Relaxed structures from a DFT study of cyclo[CH2CH2CH2CH2CH2CH] adsorbed on Ir(100)

They can include metastable forms and reference structures, such as a clean host or a free molecule. Learned potentials proposed many of the starting structures, and made any amorphous part.

A slab (C6H11Ir80), relaxed in rev-vdW-DF2 with the first 48 atoms held:
97
Lattice="10.9144 0 0 0 10.9144 0 0 0 27.5" pbc="T T F"
Ir 0 0 6
Ir 2.729 0 6
Ir 5.457 0 6
Ir 8.186 0 6
Ir 0 2.729 6
Ir 2.729 2.729 6
Ir 5.457 2.729 6
Ir 8.186 2.729 6
Ir 0 5.457 6
Ir 2.729 5.457 6
Ir 5.457 5.457 6
Ir 8.186 5.457 6
Ir 0 8.186 6
Ir 2.729 8.186 6
Ir 5.457 8.186 6
Ir 8.186 8.186 6
Ir 1.364 1.364 7.929
Ir 4.093 1.364 7.929
Ir 6.822 1.364 7.929
Ir 9.55 1.364 7.929
Ir 1.364 4.093 7.929
Ir 4.093 4.093 7.929
Ir 6.822 4.093 7.929
Ir 9.55 4.093 7.929
Ir 1.364 6.822 7.929
Ir 4.093 6.822 7.929
Ir 6.822 6.822 7.929
Ir 9.55 6.822 7.929
Ir 1.364 9.55 7.929
Ir 4.093 9.55 7.929
Ir 6.822 9.55 7.929
Ir 9.55 9.55 7.929
Ir 0 0 9.859
Ir 2.729 0 9.859
Ir 5.457 0 9.859
Ir 8.186 0 9.859
Ir 0 2.729 9.859
Ir 2.729 2.729 9.859
Ir 5.457 2.729 9.859
Ir 8.186 2.729 9.859
Ir 0 5.457 9.859
Ir 2.729 5.457 9.859
Ir 5.457 5.457 9.859
Ir 8.186 5.457 9.859
Ir 0 8.186 9.859
Ir 2.729 8.186 9.859
Ir 5.457 8.186 9.859
Ir 8.186 8.186 9.859
Ir 1.365 1.361 11.819
Ir 4.095 1.367 11.815
Ir 6.82 1.367 11.814
Ir 9.55 1.362 11.819
Ir 1.365 4.096 11.819
Ir 4.095 4.09 11.815
Ir 6.82 4.09 11.814
Ir 9.55 4.095 11.819
Ir 1.361 6.825 11.834
Ir 4.094 6.82 11.816
Ir 6.823 6.819 11.816
Ir 9.553 6.823 11.835
Ir 1.361 9.547 11.834
Ir 9.553 9.548 11.835
Ir 4.094 9.551 11.816
Ir 6.822 9.552 11.816
Ir 0.005 0.021 13.649
Ir 2.738 0.004 13.637
Ir 5.457 0.001 13.637
Ir 8.175 0.006 13.636
Ir 0.001 2.728 13.637
Ir 2.729 2.729 13.64
Ir 5.458 2.729 13.64
Ir 8.185 2.729 13.639
Ir 0.006 5.436 13.65
Ir 2.739 5.453 13.637
Ir 5.457 5.456 13.637
Ir 8.174 5.451 13.636
Ir 2.747 8.186 13.636
Ir 5.462 8.186 13.637
Ir 8.171 8.186 13.639
Ir 10.912 8.186 13.706
C 0.117 8.179 15.828
H 10.882 6.006 15.989
H 1.215 8.18 15.994
H 10.877 10.349 16.009
H 9.356 6.881 16.27
H 9.353 9.469 16.281
C 10.445 6.924 16.457
C 10.442 9.428 16.468
C 10.716 6.903 17.972
C 10.712 9.433 17.984
H 0.891 6.844 18.144
H 0.887 9.493 18.157
H 10.27 5.997 18.412
H 10.264 10.333 18.433
H 9.054 8.163 18.541
C 10.155 8.164 18.634
H 10.383 8.159 19.712

A slab (C6H11Ir80), relaxed in rev-vdW-DF2 with the first 48 atoms held:
97
Lattice="10.9144 0 0 0 10.9144 0 0 0 27.5" pbc="T T F"
Ir 0 0 6
Ir 2.729 0 6
Ir 5.457 0 6
Ir 8.186 0 6
Ir 0 2.729 6
Ir 2.729 2.729 6
Ir 5.457 2.729 6
Ir 8.186 2.729 6
Ir 0 5.457 6
Ir 2.729 5.457 6
Ir 5.457 5.457 6
Ir 8.186 5.457 6
Ir 0 8.186 6
Ir 2.729 8.186 6
Ir 5.457 8.186 6
Ir 8.186 8.186 6
Ir 1.364 1.364 7.929
Ir 4.093 1.364 7.929
Ir 6.822 1.364 7.929
Ir 9.55 1.364 7.929
Ir 1.364 4.093 7.929
Ir 4.093 4.093 7.929
Ir 6.822 4.093 7.929
Ir 9.55 4.093 7.929
Ir 1.364 6.822 7.929
Ir 4.093 6.822 7.929
Ir 6.822 6.822 7.929
Ir 9.55 6.822 7.929
Ir 1.364 9.55 7.929
Ir 4.093 9.55 7.929
Ir 6.822 9.55 7.929
Ir 9.55 9.55 7.929
Ir 0 0 9.859
Ir 2.729 0 9.859
Ir 5.457 0 9.859
Ir 8.186 0 9.859
Ir 0 2.729 9.859
Ir 2.729 2.729 9.859
Ir 5.457 2.729 9.859
Ir 8.186 2.729 9.859
Ir 0 5.457 9.859
Ir 2.729 5.457 9.859
Ir 5.457 5.457 9.859
Ir 8.186 5.457 9.859
Ir 0 8.186 9.859
Ir 2.729 8.186 9.859
Ir 5.457 8.186 9.859
Ir 8.186 8.186 9.859
Ir 1.365 1.362 11.816
Ir 4.092 1.362 11.816
Ir 6.824 1.364 11.821
Ir 9.548 1.364 11.821
Ir 1.364 4.084 11.809
Ir 4.093 4.084 11.809
Ir 6.83 4.101 11.833
Ir 9.541 4.101 11.833
Ir 1.366 6.817 11.81
Ir 4.091 6.817 11.81
Ir 6.821 6.825 11.835
Ir 9.55 6.825 11.835
Ir 6.824 9.547 11.825
Ir 9.548 9.547 11.825
Ir 1.362 9.551 11.813
Ir 4.095 9.551 11.813
Ir 0.003 0.003 13.639
Ir 5.454 0.003 13.639
Ir 0.003 2.723 13.64
Ir 2.729 2.726 13.638
Ir 5.454 2.723 13.64
Ir 8.186 2.71 13.647
Ir 0.026 5.443 13.629
Ir 5.431 5.443 13.629
Ir 2.729 5.455 13.633
Ir 0.024 8.193 13.636
Ir 2.729 8.183 13.634
Ir 5.433 8.193 13.635
Ir 2.729 10.911 13.637
Ir 8.186 10.908 13.645
Ir 8.186 5.434 13.705
Ir 8.185 8.194 13.715
H 8.189 6.047 15.441
C 8.184 7.259 15.599
H 6.01 7.336 15.832
H 10.357 7.353 15.837
H 6.858 9.638 16.309
H 9.49 9.649 16.314
C 6.928 7.482 16.446
C 9.437 7.492 16.449
C 6.918 8.869 17.101
C 9.433 8.879 17.105
H 6.889 6.705 17.236
H 9.48 6.715 17.239
H 6.008 8.969 17.714
H 10.341 8.986 17.72
C 8.174 9.094 17.943
H 8.169 10.111 18.366
H 8.175 8.393 18.798

A slab (C6H11Ir80), relaxed in rev-vdW-DF2 with the first 48 atoms held:
97
Lattice="10.9144 0 0 0 10.9144 0 0 0 27.5" pbc="T T F"
Ir 0 0 6
Ir 2.729 0 6
Ir 5.457 0 6
Ir 8.186 0 6
Ir 0 2.729 6
Ir 2.729 2.729 6
Ir 5.457 2.729 6
Ir 8.186 2.729 6
Ir 0 5.457 6
Ir 2.729 5.457 6
Ir 5.457 5.457 6
Ir 8.186 5.457 6
Ir 0 8.186 6
Ir 2.729 8.186 6
Ir 5.457 8.186 6
Ir 8.186 8.186 6
Ir 1.364 1.364 7.929
Ir 4.093 1.364 7.929
Ir 6.822 1.364 7.929
Ir 9.55 1.364 7.929
Ir 1.364 4.093 7.929
Ir 4.093 4.093 7.929
Ir 6.822 4.093 7.929
Ir 9.55 4.093 7.929
Ir 1.364 6.822 7.929
Ir 4.093 6.822 7.929
Ir 6.822 6.822 7.929
Ir 9.55 6.822 7.929
Ir 1.364 9.55 7.929
Ir 4.093 9.55 7.929
Ir 6.822 9.55 7.929
Ir 9.55 9.55 7.929
Ir 0 0 9.859
Ir 2.729 0 9.859
Ir 5.457 0 9.859
Ir 8.186 0 9.859
Ir 0 2.729 9.859
Ir 2.729 2.729 9.859
Ir 5.457 2.729 9.859
Ir 8.186 2.729 9.859
Ir 0 5.457 9.859
Ir 2.729 5.457 9.859
Ir 5.457 5.457 9.859
Ir 8.186 5.457 9.859
Ir 0 8.186 9.859
Ir 2.729 8.186 9.859
Ir 5.457 8.186 9.859
Ir 8.186 8.186 9.859
Ir 1.366 1.366 11.814
Ir 4.096 1.363 11.817
Ir 6.825 1.359 11.839
Ir 9.546 1.362 11.834
Ir 1.367 4.099 11.814
Ir 4.094 4.092 11.815
Ir 6.824 4.089 11.816
Ir 9.553 4.094 11.814
Ir 1.364 6.819 11.816
Ir 4.088 6.818 11.811
Ir 6.822 6.822 11.812
Ir 9.552 6.828 11.819
Ir 1.363 9.548 11.816
Ir 4.093 9.548 11.816
Ir 6.824 9.553 11.835
Ir 9.541 9.558 11.841
Ir 0.017 0.003 13.635
Ir 2.727 0 13.636
Ir 0.013 2.735 13.634
Ir 2.727 2.729 13.638
Ir 5.446 2.746 13.642
Ir 8.199 2.757 13.646
Ir 0 5.458 13.639
Ir 2.73 5.457 13.639
Ir 5.458 5.459 13.636
Ir 8.186 5.463 13.635
Ir 0.004 8.184 13.639
Ir 2.729 8.185 13.638
Ir 5.448 8.164 13.627
Ir 8.183 8.174 13.646
Ir 8.18 0.016 13.726
Ir 5.433 10.91 13.651
H 5.953 1.901 15.799
H 5.572 10.247 15.772
C 8.292 0.116 15.872
H 8.389 2.311 15.851
H 9.38 10.856 15.972
H 7.703 8.939 16.078
C 7.967 1.48 16.483
C 7.548 9.908 16.597
C 6.494 1.75 16.77
C 6.064 10.189 16.789
H 6.384 2.699 17.318
H 5.564 9.348 17.294
H 8.537 1.562 17.433
C 5.82 0.597 17.509
H 4.74 0.79 17.61
H 8.014 9.789 17.597
H 6.229 0.527 18.535

A slab (C6H11Ir80), relaxed in rev-vdW-DF2 with the first 48 atoms held:
97
Lattice="10.9144 0 0 0 10.9144 0 0 0 27.5" pbc="T T F"
Ir 0 0 6
Ir 2.729 0 6
Ir 5.457 0 6
Ir 8.186 0 6
Ir 0 2.729 6
Ir 2.729 2.729 6
Ir 5.457 2.729 6
Ir 8.186 2.729 6
Ir 0 5.457 6
Ir 2.729 5.457 6
Ir 5.457 5.457 6
Ir 8.186 5.457 6
Ir 0 8.186 6
Ir 2.729 8.186 6
Ir 5.457 8.186 6
Ir 8.186 8.186 6
Ir 1.364 1.364 7.929
Ir 4.093 1.364 7.929
Ir 6.822 1.364 7.929
Ir 9.55 1.364 7.929
Ir 1.364 4.093 7.929
Ir 4.093 4.093 7.929
Ir 6.822 4.093 7.929
Ir 9.55 4.093 7.929
Ir 1.364 6.822 7.929
Ir 4.093 6.822 7.929
Ir 6.822 6.822 7.929
Ir 9.55 6.822 7.929
Ir 1.364 9.55 7.929
Ir 4.093 9.55 7.929
Ir 6.822 9.55 7.929
Ir 9.55 9.55 7.929
Ir 0 0 9.859
Ir 2.729 0 9.859
Ir 5.457 0 9.859
Ir 8.186 0 9.859
Ir 0 2.729 9.859
Ir 2.729 2.729 9.859
Ir 5.457 2.729 9.859
Ir 8.186 2.729 9.859
Ir 0 5.457 9.859
Ir 2.729 5.457 9.859
Ir 5.457 5.457 9.859
Ir 8.186 5.457 9.859
Ir 0 8.186 9.859
Ir 2.729 8.186 9.859
Ir 5.457 8.186 9.859
Ir 8.186 8.186 9.859
Ir 1.361 1.363 11.811
Ir 4.093 1.367 11.815
Ir 6.819 1.363 11.817
Ir 9.541 1.364 11.809
Ir 1.368 4.092 11.835
Ir 4.091 4.094 11.825
Ir 6.821 4.095 11.821
Ir 9.559 4.101 11.831
Ir 1.368 6.822 11.835
Ir 4.092 6.821 11.825
Ir 6.821 6.819 11.821
Ir 9.559 6.812 11.832
Ir 4.093 9.548 11.814
Ir 9.541 9.55 11.809
Ir 1.361 9.551 11.811
Ir 6.819 9.551 11.817
Ir 2.725 -0.001 13.634
Ir 5.454 0 13.637
Ir 8.184 0 13.639
Ir 10.913 0 13.633
Ir 2.736 2.704 13.639
Ir 5.461 2.726 13.64
Ir 8.181 2.725 13.639
Ir 10.898 2.702 13.628
Ir 5.45 5.457 13.646
Ir 8.168 5.457 13.646
Ir 2.736 8.21 13.638
Ir 5.461 8.188 13.64
Ir 8.182 8.189 13.64
Ir 10.9 8.211 13.629
Ir 2.738 5.458 13.709
Ir 10.888 5.457 13.705
H 0.574 5.435 15.446
C 1.791 5.446 15.576
H 1.855 3.271 15.805
H 1.814 7.614 15.843
C 2.031 4.189 16.413
C 2.008 6.692 16.434
H 3.098 4.18 16.702
H 3.074 6.716 16.723
H 0.084 4.077 17.346
H 0.06 6.748 17.372
C 1.14 4.155 17.663
C 1.118 6.683 17.687
H 1.364 3.248 18.247
H 1.326 7.582 18.288
C 1.339 5.413 18.512
H 2.367 5.418 18.918
H 0.657 5.399 19.377

A slab (C6H11Ir80), relaxed in rev-vdW-DF2 with the first 48 atoms held:
97
Lattice="10.9144 0 0 0 10.9144 0 0 0 27.5" pbc="T T F"
Ir 0 0 6
Ir 2.729 0 6
Ir 5.457 0 6
Ir 8.186 0 6
Ir 0 2.729 6
Ir 2.729 2.729 6
Ir 5.457 2.729 6
Ir 8.186 2.729 6
Ir 0 5.457 6
Ir 2.729 5.457 6
Ir 5.457 5.457 6
Ir 8.186 5.457 6
Ir 0 8.186 6
Ir 2.729 8.186 6
Ir 5.457 8.186 6
Ir 8.186 8.186 6
Ir 1.364 1.364 7.929
Ir 4.093 1.364 7.929
Ir 6.822 1.364 7.929
Ir 9.55 1.364 7.929
Ir 1.364 4.093 7.929
Ir 4.093 4.093 7.929
Ir 6.822 4.093 7.929
Ir 9.55 4.093 7.929
Ir 1.364 6.822 7.929
Ir 4.093 6.822 7.929
Ir 6.822 6.822 7.929
Ir 9.55 6.822 7.929
Ir 1.364 9.55 7.929
Ir 4.093 9.55 7.929
Ir 6.822 9.55 7.929
Ir 9.55 9.55 7.929
Ir 0 0 9.859
Ir 2.729 0 9.859
Ir 5.457 0 9.859
Ir 8.186 0 9.859
Ir 0 2.729 9.859
Ir 2.729 2.729 9.859
Ir 5.457 2.729 9.859
Ir 8.186 2.729 9.859
Ir 0 5.457 9.859
Ir 2.729 5.457 9.859
Ir 5.457 5.457 9.859
Ir 8.186 5.457 9.859
Ir 0 8.186 9.859
Ir 2.729 8.186 9.859
Ir 5.457 8.186 9.859
Ir 8.186 8.186 9.859
Ir 1.37 1.367 11.814
Ir 4.091 1.364 11.816
Ir 6.819 1.363 11.816
Ir 9.552 1.366 11.814
Ir 1.363 4.094 11.815
Ir 4.09 4.088 11.811
Ir 6.819 4.093 11.816
Ir 9.549 4.097 11.817
Ir 1.36 6.824 11.816
Ir 4.093 6.822 11.812
Ir 6.824 6.824 11.835
Ir 9.545 6.825 11.839
Ir 6.83 9.541 11.841
Ir 9.547 9.547 11.833
Ir 1.365 9.553 11.814
Ir 4.099 9.552 11.818
Ir 0.006 0.013 13.634
Ir 2.729 0 13.639
Ir 5.455 0.005 13.639
Ir 8.189 0.017 13.635
Ir 0 2.727 13.638
Ir 2.729 2.73 13.639
Ir 5.456 2.729 13.638
Ir 8.186 2.727 13.636
Ir 0.017 5.446 13.642
Ir 5.435 5.448 13.627
Ir 2.73 5.458 13.636
Ir 0.028 8.199 13.645
Ir 2.734 8.186 13.635
Ir 5.445 8.183 13.646
Ir 8.181 5.433 13.651
Ir 8.202 8.18 13.726
H 7.514 5.575 15.767
H 10.082 5.957 15.802
C 8.296 8.294 15.872
H 10.49 8.395 15.862
H 8.12 9.382 15.971
H 6.205 7.705 16.072
C 9.658 7.97 16.489
C 7.172 7.549 16.593
C 7.453 6.066 16.785
C 9.928 6.496 16.774
H 6.61 5.564 17.286
H 10.875 6.386 17.324
H 9.733 8.537 17.441
C 8.773 5.821 17.509
H 8.965 4.741 17.608
H 7.049 8.015 17.594
H 8.7 6.228 18.535
